Task: estimate the PET-OMat-S (machine-learned potential) result for LiPd$_{3}$(111) surface (Pm$\bar{3}$m, no. 221) (6.7 Å film).
Answer: surface energy 1.14 J/m²

Q: What does DFT (PBE) give for NiZr$_{2}$(101) surface (I4/mcm, no. 140) (10.0 Å film) (remark: doubtful: it includes the strain energy of another functional's geometry)?
A: The surface energy is 1.92 J/m².

Task: estimate the PET-OMat-S (machine-learned potential) result for SnSi$_{3}$C$_{4}$(11$\bar{2}$0) surface (P3m1, no. 156) (6.4 Å film).
Answer: surface energy 1.91 J/m²

Task: estimate the r²SCAN+D4 result for AlSrSi(11$\bar{2}$0) surface (P$\bar{6}$m2, no. 187) (10.6 Å film) (remark: doubtful: it includes the strain energy of another functional's geometry).
Answer: surface energy 1.05 J/m²

Task: estimate the DFT (r2SCAN) result for AlCuCo(110) surface (F$\bar{4}$3m, no. 216) (9.8 Å film) (remark: doubtful: it includes the strain energy of another functional's geometry).
Answer: surface energy 0.29 J/m²

Task: estimate the DFT (PBE) result for CuPt-ordered GaInSb$_{2}$(11$\bar{2}$0) surface (R3m, no. 160) (11.4 Å film).
Answer: surface energy 0.37 J/m²

Q: What does PET-OMat-S (machine-learned potential) give for rock-salt aluminum arsenide(110) surface (13.0 Å film)?
A: The surface energy is 0.67 J/m².

Q: What does WC give for monoclinic gallium oxide(100) surface (11.9 Å film) (remark: doubtful: it includes the strain energy of another functional's geometry)?
A: The surface energy is 0.70 J/m².

Q: What does DFT (r2SCAN) give for hcp copper(0001) surface (4.1 Å film) (remark: doubtful: it includes the strain energy of another functional's geometry)?
A: The surface energy is 1.48 J/m².
When Cu (Fm-3m) is measured, the mean surface energy is 1.65 J/m² (solid-vapour).

Task: estimate the PET-OMAD-S (machine-learned potential) result for ε-InAu$_{3}$(001) surface (10.2 Å film).
Answer: surface energy 0.65 J/m²

Q: What does DFT (PBE) give for beta-potassium bismuth sulfide(10$\bar{1}$0) surface (6.0 Å film)?
A: The surface energy is 0.66 J/m².

Q: What does PET-OMAD-S (machine-learned potential) give for Cd$_{2}$SSe(100) surface (Pmn2$_{1}$, no. 31) (4.2 Å film)?
A: The surface energy is 0.30 J/m².

Task: estimate the vdW-DF-C09 result for the (110) surface of zinc-blende CdTe (F-43m) (9.3 Å film).
Answer: surface energy 0.40 J/m²

Task: estimate the DFT (PBEsol) result for the (110) surface of HfTiO4 (C2/m) (10.9 Å film).
Answer: surface energy 0.72 J/m²

Task: estimate the DFT (PBE) result for Pt2Mo-type Ni$_{2}$V(010) surface (7.1 Å film).
Answer: surface energy 2.81 J/m²

Q: What does r²SCAN+rVV10 give for the (010) surface of ZrP2 (Pnma) (7.0 Å film) (remark: doubtful: it includes the strain energy of another functional's geometry)?
A: The surface energy is 1.65 J/m².